Formula & Symmetry & System & Method & Result \\
\hline
cubic Mn$_3$Fe$_4$Co$_8$Ga & No. 221 & start: PBEsol & G0W0 from PBEsol & electron lifetime at 2 eV (G0W0 on PBEsol) 4.1 fs; electron IMFP at 2 eV from PBEsol-based G0W0 1.2 nm; quasihole lifetime at 2 eV from one-shot GW on top of PBEsol 4.5 fs; hot-hole inelastic scattering length at 2 eV by G0W0 starting from PBEsol 0.5 nm; electron IMFP at 5 eV from PBEsol-based G0W0 1.0 nm; IMFP of majority-spin electrons relative to minority-spin electrons at 2 eV (single-shot GW, PBEsol orbitals) 23.1 \\
BiGeTe2 & R-3m & start: PBEsol & G0W0 from PBEsol & electron lifetime at 2 eV (G0W0 on PBEsol) 5.3 fs; electron IMFP at 2 eV from PBEsol-based G0W0 4.7 nm; quasihole lifetime at 2 eV from one-shot GW on top of PBEsol 13.7 fs; hot-hole inelastic scattering length at 2 eV by G0W0 starting from PBEsol 12.0 nm; electron IMFP at 5 eV from PBEsol-based G0W0 2.2 nm \\
Fe3Pt2 & I4/mmm & - & G0W0 from PBEsol & electron lifetime at 2 eV (G0W0 on PBEsol) 1.9 fs; electron IMFP at 2 eV from PBEsol-based G0W0 0.9 nm; electron IMFP at 5 eV from PBEsol-based G0W0 1.3 nm; quasihole lifetime at 2 eV from one-shot GW on top of PBEsol 3.3 fs; hot-hole inelastic scattering length at 2 eV by G0W0 starting from PBEsol 0.9 nm; IMFP of majority-spin electrons relative to minority-spin electrons at 2 eV (single-shot GW, PBEsol orbitals) 28.6 \\
trigonal Po$_2$Te & No. 164 & start: PBEsol & G0W0 from PBEsol & electron lifetime at 2 eV (G0W0 on PBEsol) 4.7 fs; electron IMFP at 2 eV from PBEsol-based G0W0 4.9 nm; quasihole lifetime at 2 eV from one-shot GW on top of PBEsol 5.8 fs; hot-hole inelastic scattering length at 2 eV by G0W0 starting from PBEsol 7.4 nm; electron IMFP at 5 eV from PBEsol-based G0W0 5.0 nm \\
trigonal LiMnSe$_2$ & No. 164 & - & G0W0 from PBEsol & electron lifetime at 2 eV (G0W0 on PBEsol) 1.4 fs; electron IMFP at 2 eV from PBEsol-based G0W0 0.3 nm; electron IMFP at 5 eV from PBEsol-based G0W0 1.5 nm; quasihole lifetime at 2 eV from one-shot GW on top of PBEsol 3.2 fs; hot-hole inelastic scattering length at 2 eV by G0W0 starting from PBEsol 1.1 nm \\
hexagonal MnCo$_3$ & No. 194 & - & G0W0 from PBEsol & electron lifetime at 2 eV (G0W0 on PBEsol) 2.5 fs; electron IMFP at 2 eV from PBEsol-based G0W0 0.7 nm; electron IMFP at 5 eV from PBEsol-based G0W0 1.0 nm; quasihole lifetime at 2 eV from one-shot GW on top of PBEsol 1.8 fs; hot-hole inelastic scattering length at 2 eV by G0W0 starting from PBEsol 0.3 nm; IMFP of majority-spin electrons relative to minority-spin electrons at 2 eV (single-shot GW, PBEsol orbitals) 19.2 \\
hexagonal HgTaS$_2$ & No. 194 & start: PBEsol & G0W0 from PBEsol & electron lifetime at 2 eV (G0W0 on PBEsol) 12.8 fs; electron IMFP at 2 eV from PBEsol-based G0W0 7.3 nm; quasihole lifetime at 2 eV from one-shot GW on top of PBEsol 3.5 fs; hot-hole inelastic scattering length at 2 eV by G0W0 starting from PBEsol 1.1 nm; electron IMFP at 5 eV from PBEsol-based G0W0 0.8 nm \\
tetragonal Fe$_4$CoNi & No. 123 & - & G0W0 from PBEsol & electron lifetime at 2 eV (G0W0 on PBEsol) 2.5 fs; electron IMFP at 2 eV from PBEsol-based G0W0 0.8 nm; electron IMFP at 5 eV from PBEsol-based G0W0 1.1 nm; quasihole lifetime at 2 eV from one-shot GW on top of PBEsol 3.3 fs; hot-hole inelastic scattering length at 2 eV by G0W0 starting from PBEsol 0.5 nm; IMFP of majority-spin electrons relative to minority-spin electrons at 2 eV (single-shot GW, PBEsol orbitals) 26.6 \\
cubic SrVO$_3$ & - & start: PBEsol & G0W0 from PBEsol & electron lifetime at 2 eV (G0W0 on PBEsol) 3.1 fs; electron IMFP at 2 eV from PBEsol-based G0W0 1.3 nm; electron IMFP at 5 eV from PBEsol-based G0W0 0.4 nm \\
cubic Ir$_2$Si & No. 225 & start: PBEsol & G0W0 from PBEsol & electron lifetime at 2 eV (G0W0 on PBEsol) 7.3 fs; electron IMFP at 2 eV from PBEsol-based G0W0 6.2 nm; quasihole lifetime at 2 eV from one-shot GW on top of PBEsol 2.5 fs; hot-hole inelastic scattering length at 2 eV by G0W0 starting from PBEsol 0.9 nm; electron IMFP at 5 eV from PBEsol-based G0W0 2.4 nm \\
tetragonal PtAu$_4$ & No. 87 & start: PBEsol & G0W0 from PBEsol & electron lifetime at 2 eV (G0W0 on PBEsol) 11.6 fs; electron IMFP at 2 eV from PBEsol-based G0W0 15.5 nm; quasihole lifetime at 2 eV from one-shot GW on top of PBEsol 5.3 fs; hot-hole inelastic scattering length at 2 eV by G0W0 starting from PBEsol 1.3 nm; electron IMFP at 5 eV from PBEsol-based G0W0 3.8 nm \\
hexagonal Mn$_3$Bi$_2$Sb & No. 194 & start: PBEsol & G0W0 from PBEsol & electron lifetime at 2 eV (G0W0 on PBEsol) 2.3 fs; electron IMFP at 2 eV from PBEsol-based G0W0 1.1 nm; quasihole lifetime at 2 eV from one-shot GW on top of PBEsol 5.3 fs; hot-hole inelastic scattering length at 2 eV by G0W0 starting from PBEsol 1.3 nm; electron IMFP at 5 eV from PBEsol-based G0W0 1.0 nm; IMFP of majority-spin electrons relative to minority-spin electrons at 2 eV (single-shot GW, PBEsol orbitals) 8.8 \\
trigonal SnBi$_2$Sb$_2$ & No. 164 & start: PBEsol & G0W0 from PBEsol & electron lifetime at 2 eV (G0W0 on PBEsol) 11.2 fs; electron IMFP at 2 eV from PBEsol-based G0W0 9.7 nm; quasihole lifetime at 2 eV from one-shot GW on top of PBEsol 15.9 fs; hot-hole inelastic scattering length at 2 eV by G0W0 starting from PBEsol 10.8 nm; electron IMFP at 5 eV from PBEsol-based G0W0 1.5 nm \\
Pd2Si & P-62m & start: PBEsol & G0W0 from PBEsol & electron lifetime at 2 eV (G0W0 on PBEsol) 17.5 fs; electron IMFP at 2 eV from PBEsol-based G0W0 9.6 nm; quasihole lifetime at 2 eV from one-shot GW on top of PBEsol 15.7 fs; hot-hole inelastic scattering length at 2 eV by G0W0 starting from PBEsol 1.7 nm; electron IMFP at 5 eV from PBEsol-based G0W0 2.1 nm \\
cubic Mn$_4$Fe$_3$Co$_8$Al & No. 221 & start: PBEsol & G0W0 from PBEsol & electron lifetime at 2 eV (G0W0 on PBEsol) 4.1 fs; electron IMFP at 2 eV from PBEsol-based G0W0 1.0 nm; quasihole lifetime at 2 eV from one-shot GW on top of PBEsol 4.0 fs; hot-hole inelastic scattering length at 2 eV by G0W0 starting from PBEsol 0.5 nm; electron IMFP at 5 eV from PBEsol-based G0W0 1.0 nm; IMFP of majority-spin electrons relative to minority-spin electrons at 2 eV (single-shot GW, PBEsol orbitals) 20.5 \\
Mn3Ni2Zn & P-3m1 & - & G0W0 from PBEsol & electron lifetime at 2 eV (G0W0 on PBEsol) 2.6 fs; electron IMFP at 2 eV from PBEsol-based G0W0 0.8 nm; electron IMFP at 5 eV from PBEsol-based G0W0 1.0 nm; quasihole lifetime at 2 eV from one-shot GW on top of PBEsol 3.5 fs; hot-hole inelastic scattering length at 2 eV by G0W0 starting from PBEsol 0.4 nm; IMFP of majority-spin electrons relative to minority-spin electrons at 2 eV (single-shot GW, PBEsol orbitals) 22.6 \\